Calculated properties

When monoclinic Nb6C5 [C2/m] (ε_biax = +1.2% in the (001) plane) is calculated with AM05, the mean density of states in a window of roughly ±0.4 eV centred on E_F is 0.347 states/eV per atom.
When trigonal AgPtRu2 [P3m1] (at 12 GPa) is calculated with AM05, the mean density of states in a window of roughly ±0.4 eV centred on E_F is 0.667 states/eV per atom.
We ran r2SCAN+D3(BJ) on orthorhombic Mo2WNbS8 [Pmm2] and found that its mean density of states in a window of roughly ±0.4 eV centred on E_F is 0.211 states/eV per atom.
When orthorhombic SnRu2Sr3O9 [Cmmm] (biaxially strained by +1.5% in the (001) plane, cell otherwise fixed) is calculated with DFT-PBE, the mean density of states in a window of roughly ±0.4 eV centred on E_F is 0.320 states/eV per atom, the spin polarisation in the vicinity of the Fermi level is -23.61 %, the maximum atom-resolved spin moment is 1.454 μB and the average in-plane stress (σ_xx + σ_yy)/2 (tensile > 0) is 5.277 GPa.